Simulation summary

* ordered Mg0.25Cd0.375Hg0.375S (P222, orthorhombic): r²SCAN electron effective mass m* 0.16 mₑ
* ordered Mg0.2Cd0.8Se0.4Te0.6 (I-4m2, tetragonal): LDA electron effective mass m* 0.07 mₑ
* In3P2As (Pmm2, orthorhombic), (001)-plane biaxial strain: -1%: PBEsol (remark: doubtful: the gap is so narrow that the bands may be inverted) electron effective mass m* 0.02 mₑ
* ordered ZnSe0.4Te0.6 (Cm, monoclinic): PBE electron effective mass m* 0.08 mₑ
* Ti4Pt3NiGe4 (R3m, rhombohedral): LDA electron effective mass m* 2.17 mₑ
* LiInS2 (P3m1, trigonal): PBEsol electron effective mass m* 0.17 mₑ
* MgPbHfTiO6 (Amm2), at 6 GPa: r²SCAN electron effective mass m* 0.95 mₑ
* ordered Hf0.5Zr0.25Ti0.25O2 (I-42m, tetragonal), +1.6% [100] uniaxial strain, lateral dimensions fixed: PBE electron effective mass m* 2.67 mₑ